First-principles data

crystal	symmetry	functional	result
Y5Mg4Au	P4/mmm	r2SCAN	Bader partial charge averaged over Y sites 1.16 e; Bader partial charge averaged over Mg sites -0.89 e; Bader partial charge averaged over Au sites -2.23 e
Ni3AgZn4	R-3m	r2SCAN	Bader partial charge averaged over Ni sites -0.24 e; Bader partial charge averaged over Ag sites -0.30 e; Bader partial charge averaged over Zn sites 0.25 e